First-principles data

Within G0W0@r2SCAN, α-ZnSO₄ is found to have a least direct gap by G0W0 from r2SCAN of 7.64 eV and an excess of the least direct gap over the band gap by G0W0 from r2SCAN of 0.10 eV.

BaLa₂S₄ (space group Cmcm) (start: r²SCAN) was studied in G0W0@r2SCAN, where its least direct gap by G0W0 from r2SCAN equals 3.04 eV and its excess of the least direct gap over the band gap by G0W0 from r2SCAN equals 0.13 eV.